Simulation summary

Compound	Symmetry	System	Theory	Result	measured
TiSi2N4	I-42d, #122	-	DFT (PBE)	density 3.546 g/cm³; mean distance to the nearest neighbour 1.786 Å; lattice constant a 6.763 Å; lattice constant c 6.554 Å; mean distance from the Ti site to its 4 nearest neighbours 1.930 Å	-
AlMnLa2S6	P4/mmm, #123	-	DFT (PBEsol)	density 4.723 g/cm³; mean distance to the nearest neighbour 2.472 Å; lattice constant a 4.608 Å; lattice constant c 9.141 Å; mean distance from the S site to its 2 nearest neighbours 2.298 Å	-
Pb2SnTiS6	Pm	-	rVV10	density 4.916 g/cm³; mean distance to the nearest neighbour 2.491 Å; lattice constant a 4.739 Å; lattice constant b 4.694 Å; lattice constant c 11.75 Å; β of the conventional cell 91.21 °	-
Au2ScGaS4	P-3m1	-	DFT (PBE)	density 6.005 g/cm³; mean distance to the nearest neighbour 2.357 Å; lattice constant a 3.740 Å; lattice constant c 14.53 Å; mean distance from the S site to its 4 nearest neighbours 2.479 Å	-
WSi3C4	P3m1, #156	-	r2SCAN meta-GGA	density 5.960 g/cm³; mean distance to the nearest neighbour 1.905 Å; lattice constant a 3.094 Å; lattice constant c 10.63 Å; mean distance from the W site to its 4 nearest neighbours 2.048 Å	-
Ta	Im-3m	-	DFT (PBEsol)	density 16.97 g/cm³; mean distance to the nearest neighbour 2.844 Å; lattice constant a 3.284 Å; mean distance from the Ta site to its 8 nearest neighbours 2.844 Å	density 16.6 g/cm³ (cubic), a = 3.3 Å (bcc, 298 K)
Nb2Mo2CP3	P3m1	-	DFT (PBEsol)	density 7.313 g/cm³; mean distance to the nearest neighbour 2.377 Å; lattice constant a 3.142 Å; lattice constant c 12.82 Å; mean distance from the P site to its 6 nearest neighbours 2.469 Å	-
GaCuNiCo	F-43m, #216	-	DFT (PBEsol)	density 9.247 g/cm³; mean distance to the nearest neighbour 2.446 Å; lattice constant a 5.649 Å; mean distance from the Ga site to its 8 nearest neighbours 2.446 Å	-
ordered Sc0.75In0.25N	Pm-3m, #221	(001) biaxial strain, ε = -1.6%	DFT (PBE)	density 5.425 g/cm³; mean distance to the nearest neighbour 2.249 Å; shortest distance from Sc to its first shell of neighbours 2.249 Å; longest distance from Sc to its first shell of neighbours 2.312 Å; strain normal to the (001) plane 1.144 %	-
Si7C	P3m1	-	r2SCAN meta-GGA	density 2.461 g/cm³; mean distance to the nearest neighbour 2.183 Å; lattice constant a 3.649 Å; lattice constant c 12.21 Å; mean distance from the Si site to its first shell of neighbours 2.274 Å	-
ordered GaAs0.5Sb0.5	Cm, #8	-	DFT (PBEsol)	density 6.769 g/cm³; mean distance to the nearest neighbour 2.652 Å; lattice constant a 5.943 Å; lattice constant b 5.318 Å; lattice constant c 5.999 Å; β of the conventional cell 119.6 °	-
Al4RhPt3	R3, #146	-	DFT (PBEsol)	density 11.61 g/cm³; mean distance to the nearest neighbour 2.551 Å; lattice constant a 6.857 Å; lattice constant c 8.394 Å; mean distance from the Rh site to its 7 nearest neighbours 2.582 Å	-